Computed values

ZrHO (space group F-43m)
functional: PBE
calculated band-gap energy: 0.00 eV

4H-SiC
functional: PW91
calculated minimum direct band gap: 3.375 eV
experimental value: SiC (3C, F-43m): smallest direct gap = 6.0 eV (298 K)